Calculated properties

single W adatom on the Cu(111) surface alloy with 25 at.% Mo in the outermost layer by PBEsol (remark: the same calculation in r2SCAN+rVV10 missed its lab check on metal adatoms; the adatom is metastable, as it's lower once it enters or rearranges the surface; the adatom is partly embedded, or the surface buckles under it; the added element's arrangement is assumed) => adsorption energy from the free atom (negative if bound) -6.047 eV
adsorbed W monomer on a pseudomorphic Pt double layer on Ru(0001) by r2SCAN+rVV10 (remark: this method missed its lab check on metal adatoms; the adatom is metastable, as it's lower once it enters or rearranges the surface; the added element's arrangement is assumed) => adsorption energy from the free atom (negative if bound) -5.674 eV
Ga_1 on Al(100) by PBEsol (remark: the same calculation in r2SCAN+rVV10 missed its lab check on metal adatoms) => adsorption energy from the free atom (negative if bound) -3.092 eV
isolated Co(ads) on biaxially strained Rh(111) (ε = −3%, compressive) by RPBE (remark: the same calculation in r2SCAN+rVV10 missed its lab check on metal adatoms) => adsorption energy from the free atom (negative if bound) -3.112 eV